Crystal & Theory & Formation energy E_f relative to the atom in bulk crystalline Si [eV] & ΔE of the hop [eV] \\
\hline
Si¹⁺–O–Si⁴⁺ pathway for silicon migration (across 17, Si–O–Si angle of 139°) in model A of the interface between (111) silicon and SiO2 & PET-MAD (a learned potential) & 3.14 & 0.721 \\